Calculated properties

crystal  symmetry  theory  result
Tb7RhI12  R-3  r2SCAN+rVV10  K/G 1.44; vl 2.48 km s⁻¹; speed of sound (transverse waves) 1.49 km s⁻¹; average sound speed v_avg 1.64 km s⁻¹; Debye temperature TD 147 K; minimum lattice thermal conductivity κ_min 0.27 W/m·K
C10H12CdN10O12  P-1, no. 2  r2SCAN+rVV10  ΔE(VB1–VB2) 0.20 eV
Lu2CuGe4O12  P-1  r2SCAN+U  opposite-spin valence band edge below the VBM 0.13 eV; E_CBM(opposite spin) − E_CBM 1.07 eV
Bi6PtIr  C2/m, no. 12  r2SCAN+rVV10  mean Bader atomic volume of iridium 24.0 Å^3; mean Bader atomic volume of platinum 24.7 Å^3; mean Bader atomic volume of bismuth 30.5 Å^3